First-principles data

- gaseous Al2(C11H23NO3)2(Me)2 in the saturated vapor over solid Al2(C11H23NO3)2(Me)2 (C11H23NO3 has SMILES COCCN(CC(C)(C)[O-])CC(C)(C)[O-]), molecular crystal, space group P1̄, Z = 1 in the primitive cell: r2SCAN+rVV10//rev-vdW-DF2 (remark: the same calculation in rev-vdW-DF2 missed its lab check on differences between like compounds; melting and decomposition are ignored) equilibrium mole fraction at the temperature corresponding to a vapor pressure of 1 mmHg 0.99
- a Ge dangling bond (backed by two Ge and one O) near the interface of SiO2 on Ge(001), 0.6 Å into the Ge from interface 1, total charge 0, reaction: Ge• + HCl → Ge-Cl + H: LC-ωPBE (remark: one path at one site in one model; the released atom ends up bonded, not free; an end point may not be fully relaxed; may include a change elsewhere in the stack; the path dips below its start; not checked against measurements) initial-state energy relative to the isolated neutral dangling bond and gas-phase HCl 0.46 eV
- perovskite cell of 8 SrTiO₃ units with co-substitution of 6 Sr by Ca and 6 Ti by Hf, one quasi-random atomic arrangement, lattice vectors frozen at their stress-free values, symmetry P1, pseudo-cubic axes a, b, c from shortest to longest, one domain at 0 K: DFT-PBEsol (remark: the same calculation in r2SCAN+rVV10 missed its lab check; the perovskite cell's tilts and polarity may come from its cation order; the cell is polar, so this may be a frozen ferroelectric's response; omits the quantum motion that keeps real SrTiO3 non-polar) lowest principal value of the static dielectric constant κ 27.7, median eigenvalue of the static permittivity tensor εs 39.0, largest principal static dielectric constant 58.3
- the reaction HCHO* → HCO* + H* on Ru(0001) precovered with 5.9 CH3 per nm², 1.02 nm² cell: RPBE//rev-vdW-DF2 (remark: an adsorbed state may be short-lived) reverse barrier height, Eb,rev, from products at infinite separation on the surface 0.77 eV
- amorphous In-Ga mixed oxide with a molar In-to-Ga ratio of 3:1, Ga atom (bonded to 4 O; to 5 O without the defect; 2.41 Å from the defect) at an O vacancy (charge +2; the missing O was bonded to 2 In and 2 Ga; nearest metals Ga at 2.3 Å, In at 2.3 Å, Ga at 2.4 Å, In at 2.6 Å and Ga at 3.4 Å): LAK on r2SCAN geometries (remark: such values missed their lab check; a learned potential made the glass; includes a lasting rearrangement of the glass) gallium-71 quadrupolar coupling C_Q 17.2 MHz
- As dangling bond backed by two Ga and one As, near the Al₂O₃/As-terminated GaAs(001) interface, 1.6 Å into the GaAs from interface 2, the lower As-terminated (001) face of GaAs against Al2O3, total charge 0, reaction: As-H + H2O → As-OH + H2: RPBE + transition-state theory with a kT/h prefactor (remark: one path at one site in one model; a route with other bond changes is lower; an end point may not be fully relaxed; more than one step, with one saddle converged; a lower spin state wasn't relaxed; not checked against measurements) log10(k_rev/s⁻¹) with zero-point energy correction at 125 °C -12.8, log10(k_rev/s⁻¹) with zero-point energy correction at 400 °C -2.0
- *H₂O + *I → *HI + *OH on ScSi(010) (Sc/Si-terminated, cell axes c < a < b): r2SCAN+rVV10//rev-vdW-DF2 (remark: not checked against measurements) ΔrE for separately adsorbed species 1.24 eV
- 2H-aluminium nitride, pair made of Sc at the Al position and S at the N position, charge 0, spin 1/2, about Cs symmetry, nucleus: Al with 4 N at 1.84 to 1.91 Å, 3.1 Å from the atom with the most spin, mean of 2 alike: PBEsol on HSE06 geometries (remark: the sign means little, as η is near 1) aluminum-27 nuclear quadrupole coupling eQV_zz/h -3.57 MHz
- reactant complex of the gas-phase protolysis MoO2(acac)2 + (CH3)3CNH2 → MoO2((CH3)3CNH)(acac) + Hacac, singlet; Hacac: acetylacetone (enol), acac: acetylacetonate: PBE0-D3(BJ)//ωB97X-D3(BJ) (remark: not checked against measurements) enthalpy change from the free reactants at 298 K -32.7 kJ mol⁻¹
- a-InGaZnO (In:Ga:Zn = 1:1:2), O atom (neighbours In at 2.12 Å (which has 4 O), In at 2.16 Å (5 O), In at 2.32 Å (5 O), In at 2.40 Å (6 O); 2.87 Å from the defect) at an O vacancy with one H 4.3 Å away (charge 0; as H on metal; the missing O was bonded to 2 In and 2 Zn; the metals nearest to the vacant site are Zn at 1.9 Å, In at 2.1 Å, Zn at 2.2 Å, Zn at 2.6 Å and Zn at 3.2 Å): DFT-r2SCAN (remark: not checked against measurements; a learned potential made the glass; it may ionize in a larger cell; this form is never the stable one in HSE06) isotropic ¹⁷O hyperfine constant a_iso -47.6 MHz, ¹⁷O hyperfine coupling Axx (smallest-magnitude principal value) -39.9 MHz, intermediate-magnitude principal value of the ¹⁷O hyperfine tensor -40.0 MHz, largest-magnitude ¹⁷O A-tensor principal component -62.9 MHz
- Rh (elemental rhodium) (space group Fm3̄m), cleavage through a sheet of Pb on Rh sites in the (111) plane, 1 Pb per 4 primitive in-plane unit cells (planar density 4.0 × 10¹⁴ cm⁻²), electrically neutral cell, fracture plane between layers initially 2.19 Å apart: DFT-r2SCAN (remark: not checked against measurements; r2SCAN probably overstates the clean faces' magnetism) energy per unit cross-sectional area to cleave into two relaxed surfaces 3.09 J/m^2
- interstitial H near the interface of Al2O3 on cation-terminated In0.5Ga0.5As(001), 4.4 Å into the amorphous Al2O3 from interface 1, the upper cation-terminated (001) face of In0.5Ga0.5As against Al2O3, bonded to 1 O at charge +1, bonded to 1 Al at charge -1: DFT-HSE06 (remark: one site in one model; one charge is only metastable; not converged with the cell's size; its depth differs with its charge; this method missed its lab check; includes rebonding) ΔQ (+1/0) 10.1 amu^½ Å
- SiO₂(101) (α-cristobalite, single SiOH: 4.9 nm⁻²), C atom (in C9H24N3O3Zr; bonded to 3 H and N; one of 3 alike) of the adsorbed product of the step O-Zr(NEtMe)3* + O3 → O-Zr(NEtMe)2(NMeCHMe-OOOH)* (earlier: Zr(NEtMe)4 binds at O-H and loses NEtMe as HNEtMe), surface coverage 0.61 nm⁻²: r2SCAN+rVV10 (remark: the product may have lower forms) smallest bond length d(C–H) 1.09 Å, distance from C to its farthest bonded H neighbor 1.10 Å, bonded C–N distance 1.46 Å, height h above the top non-H atom of the adsorbate-free slab 3.8 Å
- cleavage of adsorbed HI into coadsorbed H and I on an Mo(321) surface with a preexisting I coverage of 6.3 nm⁻², 1.11 nm² surface supercell: harmonic transition-state theory on optB88-vdW//rev-vdW-DF2 (remark: the same calculation in rev-vdW-DF2 missed its lab check on clean surfaces' barriers) common logarithm of the rate constant of the back reaction in s⁻¹ per site, at 300 °C and unit coverages -2.7
- cubic diamond (carbon), pair made of a substitutional Ge dopant and a substitutional B dopant, q = 0, S = 1/2, approximately C_3v symmetry: PBEsol on HSE06 geometries total net spin on boron atoms 0.24 electrons, total net spin on carbon atoms 0.60 electrons, total net spin on germanium atoms 0.16 electrons
- amorphous In-Zn mixed oxide with a molar In-to-Zn ratio of 2:1, O atom (bonded to 2 In and 2 Zn; 3.99 Å from the defect) at an O vacancy with one H 3.3 Å away (charge -1; as H on metal; the missing O was bonded to 3 In and 1 Zn; the metals nearest to the vacant site are In at 1.8 Å, In at 1.9 Å, In at 2.0 Å, In at 3.4 Å and In at 3.5 Å): DFT-r2SCAN (remark: such values missed their lab check; a learned potential made the glass; metals trap two of the electrons, and in HSE06 such forms are almost never as stable as charge +1) ¹⁷O quadrupolar coupling constant C_Q 2.11 MHz, electric field gradient asymmetry parameter 0.29